Simulation summary

| Formula | Space group | System | Functional | Remark | Result |
|---|---|---|---|---|---|
| (100) In2Ga2BAs5 surface | I-4m2 | 7.9 Å film | PET-MAD-S 1.6+D3(BJ) (machine-learned potential) | - | specific surface energy 0.7 J m⁻² |
| WC-type molybdenum monocarbide | - | point defect Ni_{Mo}, 1 in 18 | r²SCAN | - | substitution energy 3.3 eV |
| GaAlAsSb | Cm | - | DFT-LDA | doubtful: it includes the strain energy of another functional's geometry | E_f 0.0 eV atom⁻¹ |
| Sc4InSnC2 | P-6m2 | point defect La_{Sc} (site 1 of 2), 1 in 16 | mBEEF | doubtful: it includes the strain energy of another functional's geometry | substitution energy 1.6 eV |
| (0001) ScAl2Si2 surface | P-3m1 | 6.2 Å film | HSE | doubtful: it includes the strain energy of another functional's geometry | specific surface energy 1.0 J m⁻² |
| (110) InGa2As3 surface | C222_1 | 5.5 Å film | r²SCAN | - | conduction band minimum below the vacuum level 3.4 eV |
| (11-20) Au3Zn surface | P-6m2 | 4.4 Å film | HSE | doubtful: it includes the strain energy of another functional's geometry | specific surface energy 0.9 J m⁻² |
| Ba4Sr2Ca3 | C2/m | - | r²SCAN | - | DOS near E_F (about ±0.2 eV) 1.507 states/eV per atom |